Within PBE, the (110) RhPtPb$_4$ surface (Cmme, orthorhombic) (slab thickness = 10.1 Å) is found to have a surface energy of 0.51 J/m². Within PET-OMAD-S (machine-learned potential), the (11-20) Ga$_2$NP surface (R3m, rhombohedral) (slab thickness = 3.5 Å) is found to have a surface energy of 0.51 J/m².